{"formula": "α-quartz SiO2(10-10) with 7.6 vicinal silanols per nm²", "case": "etch step (*O)3Si(OH) + HF(g) + HF(g) → (*O)3SiF + HF(g) + H2O(g) (HF replacing OH, with a second HF as the proton's relay), supercell cross-section 1.31 nm²", "xc": "HSE06-D3(BJ)//r2SCAN+rVV10 with a CCSD(T) cluster correction", "remark": "not checked against measurements", "simultaneous adsorption energy of both reactant molecules (below zero when bound) [eV]": -0.99, "ΔE_rxn with reactants and products at infinite separation [eV]": 0.03, "energy of the adsorbed products relative to the separated reactants [eV]": -0.92, "total desorption energy of the two gaseous products [eV]": 0.95}
{"formula": "Si(111) terminated with one H per outermost Si atom", "case": "etch step (*Si)3SiH + H2O(g) + H2O(g) → (*Si)2SiH(OH) + *SiH + H2O(g) (H2O breaking the Si-Si back bond, with a second H2O as the proton's relay), 1.15 nm^2 surface supercell", "xc": "RPBE//r2SCAN+rVV10", "remark": "not checked against measurements", "joint adsorption energy of both molecules prior to reaction, with negative values for bound states [eV]": 0.02, "ΔE (separated reactants → separated products) [eV]": 0.66, "reaction energy before product desorption, relative to the separated reactants [eV]": 0.52, "reaction energy of the product desorption step [eV]": 0.13}